First-principles data

Calculations on a sheet of HfZr₃Sn₄Se₁₆ with DFT-PBE yield an electron work function of 5.8 eV.